First-principles data

tetragonal ScSnSe2I in I-4m2, +3% strain along [001], no Poisson relaxation by PBE → total energy per atom referenced to zero strain 6.211 meV atom⁻¹, uniaxial tensile stress (negative in compression) 1.932 GPa